Calculated properties

- Zr3AlC2 MAX phase in #194, Cd incorporated on the Zr sublattice (6-fold site), on 1 of 18 sublattice sites: HSE12s density of states within about 0.4 eV of the Fermi energy 0.245 states/eV per atom